Computed values

formula & symmetry & case & method & remark & result & experimental value \\
\hline
In$_2$AlN$_2$Sb & P3m1, #156 & - & GGA-PBEsol & - & near-Fermi-level density of states (DOS, window half-width ≈ 0.2 eV) 0.249 states/eV per atom & - \\
SrRu2As2 & I4/mmm & - & r2SCAN meta-GGA & - & near-Fermi-level density of states (DOS, window half-width ≈ 0.2 eV) 0.330 states/eV per atom & - \\
cubic CdS & F$\bar{4}$3m, #216 & at 2 gigapascals & GGA-PBEsol & doubtful & static dielectric constant ε$_0$ 9.6 & CdS (hexagonal, P63mc) at ambient pressure: static permittivity 9.1 (298 K) \\
SiS$_2$ & P2$_1$/c, #14 & biaxially strained by +1% in the (100) plane & PBE+D3(BJ) & - & wavenumber of the lowest-lying optical phonon at the Brillouin zone centre (negative if imaginary) 80.06 1/cm & - \\
Fe2Pt3Ni3 & Pmmm & - & GGA-PBE & - & near-Fermi-level density of states (DOS, window half-width ≈ 0.2 eV) 0.824 states/eV per atom; spin polarization ratio near the Fermi energy -57.86 %; max. atomic spin moment m$_s$ 3.015 μB & - \\
LaTiGa4 & P6/mmm & - & GGA-PBE & doubtful: it includes the strain energy of another functional's geometry & E$_f$ -0.45 eV per atom & - \\
thortveitite-type Y$_2$Si$_2$O$_7$ & - & biaxially strained by -1% in the (100) plane & GGA-PBEsol & - & strain energy 1.588 meV per atom; mean in-plane stress σ$_∥$ (positive = tensile) -1.891 GPa & - \\
In4GaBP6 & Cm & - & DFT-LDA & - & E$_f$ -0.12 eV per atom & - \\